First-principles data

## BaRuRhP2 (space group I-4m2)
r²SCAN results
n(P 3p) per atom summed over filled states: 3.8
occupied P 3p band center relative to the Fermi level: -4.59 eV